Computed values

Calculations on an O atom (neighbours In at 2.11 Å (which has 5 O), In at 2.11 Å (4 O), In at 2.13 Å (6 O), Zn at 2.23 Å (3 O); 2.64 Å from the defect) at an O vacancy with one H 2.9 Å away (charge 0; as H on metal; the missing O was bonded to 3 In and 1 Zn; the metals nearest to the vacant site are In at 2.1 Å, In at 2.2 Å, Zn at 2.3 Å, In at 2.3 Å and In at 3.6 Å) in amorphous indium gallium zinc oxide with an atomic ratio of In:Ga:Zn = 4:1:1 with HSE06 on r2SCAN geometries (remark: a learned potential made the glass; it may ionize in a larger cell; this form is never the stable one in HSE06) yield a net s spin on the atom (in its PAW sphere) of 0.011 electrons and a net p spin on the atom (in its PAW sphere) of 0.037 electrons.

Calculations on gaseous NiH(dmamp)⁺ (doublet, cation of: (1-dimethylamino-2-methyl-2-propoxo)hydridonickel) with ωB97X-D3(BJ) yield a Hirshfeld charge on the Ni atom of 0.51 e, a Hirshfeld charge on the lone H on the central Ni of 0.05 e, a Hirshfeld charge on the 1-dimethylamino-2-methyl-2-propoxo ligand of 0.44 e, a Hirshfeld spin population on the Ni atom of 1.01, a Hirshfeld spin population on the lone H on the central Ni of -0.05 and a Hirshfeld spin population on the 1-dimethylamino-2-methyl-2-propoxo ligand of 0.03.

With RPBE on rescaled r2SCAN geometries, we obtain for Ar at a vacancy trap on the Sc sublattice of ScAl [Pm-3m, cubic] (remark: not checked against measurements) a log10 of the vacancies per host atom needed to trap half of the Ar (100 °C) of -50.0, a log10 of the vacancies per host atom needed to trap half of the Ar (400 °C) of -27.9 and a log10 of the vacancies per host atom needed to trap half of the Ar (800 °C) of -17.7.

With LAK on r2SCAN geometries, we obtain for a Ga atom (bonded to 5 O; 3.12 Å from the defect) at interstitial H (charge -1; as a hydroxyl; nearest metals Ga at 2.5 Å, In at 2.7 Å, Ga at 3.1 Å, In at 3.2 Å and Ga at 3.2 Å) in amorphous ternary oxide containing indium and gallium in a mole ratio of 1 to 2 (remark: such values missed their lab check; a learned potential made the glass; the structure isn't a minimum in HSE06; metals trap two of the electrons, and in HSE06 such forms are almost never as stable as charge +1; includes a lasting rearrangement of the glass) a quadrupole coupling C_Q of ⁷¹Ga of 14.0 MHz.

With rev-vdW-DF2 on r2SCAN+rVV10 geometries, we obtain for the reaction B-N + H2S → B-SH + H-N of one molecule with one B-N bond in amorphous sp²-BN (attack on the B of one BN3 unit, at a 1.48 Å bond selected for a low-lying TS and product, leaving N shared by 3 B at 102° and 143° to that bond) (remark: barely checked against measurements; the glass is a bond-switching model; probably about 0.2 eV too low, to judge by coupled cluster on molecules; the highest of 2 saddles) a transition-state energy (relative to the free gas and the empty glass) of -0.10 eV and an activation barrier (from the molecule's lowest state beside the bond) of 0.43 eV.

With a collision-limit estimate on ωB97M-V//PBE0-D3(BJ), we obtain for the gas-phase reaction Y(SiH3)3 → Y(SiH3)2 + SiH3 (remark: not checked against measurements) a log10 of an upper bound on the high-pressure rate constant in s⁻¹ (200 °C) of -9.1, a log10 of an upper bound on the high-pressure rate constant in s⁻¹ (300 °C) of -4.5 and a log10 of an upper bound on the high-pressure rate constant in s⁻¹ (400 °C) of -1.2.

Calculations on atomic Cl adsorbed on Si-terminated MnP-type RhSi(011) (axes b < a < c) precovered with 12.6 Si per nm² (1.58 nm² cell) with optB88-vdW//rev-vdW-DF2 (remark: the same calculation in rev-vdW-DF2 missed its lab check on clean surfaces; the surface itself rearranges; the search may have missed a lower arrangement of the layer) yield an adsorption energy (negative if bound) of -3.61 eV and a change in adsorption energy from the clean surface (positive if weaker) of 0.03 eV.

With r2SCAN meta-GGA, we obtain for Mo at the coincidence interface of Ir(111) with O-terminated α-quartz SiO2(0001) (substituting on the most open Ir site, one solute atom per 0.83 nm², matched at 13:4 surface cells, rotated by 13.9°, SiO2 strained by -0.4% and -0.4%) (remark: not checked against measurements; an idealized interface, with no sites tried inside the SiO2; the partner has distorted) a segregation energy from a substitutional site in bulk Ir (negative if bound) of 0.20 eV.

With rev-vdW-DF2, we obtain for SiH2I2 adsorbed on Si-terminated PtSi(011) (axes b < a < c) precovered with 3.8 CH3 per nm² (periodic surface cell of 1.58 square nanometres) a I-Si bond length within the adsorbate of 2.46 Å and a Si-H bond length within the adsorbate of 1.49 Å.

With DD-PBE0 on HSE06 geometries, we obtain for Rh at an interstitial site in sapphire (aluminum oxide) (charge +1, spin 1, about S6 symmetry, nucleus: Al with 6 O at 1.85 to 1.97 Å, 6.61 Å from the atom with the most spin, mean of 6 alike) a quadrupole coupling eQVzz/h of ²⁷Al of 2.16 MHz and a net spin on the atom (in its Voronoi cell) of 0.000 electrons.

With optB88-vdW//rev-vdW-DF2, we obtain for dissociation of adsorbed SiBrCl into SiCl* and Br* on Si-terminated Mo5Si3(110) (remark: not checked against measurements) a reaction energy (each species adsorbed separately) of -0.43 eV.

With RPBE//rev-vdW-DF2, we obtain for the reaction Ru(cyclo[CH2CHCHCHCHCH])(PhEt)* → Ru(PhEt)* + cyclo[CH2CHCHCHCHCH]* on Ru(10-11) (PhEt: ethylbenzene) (remark: this method puts whole depositions too far uphill; an adsorbate's ring lies on the surface, and has nearly left its metal) a reaction energy (each species adsorbed separately) of -0.69 eV.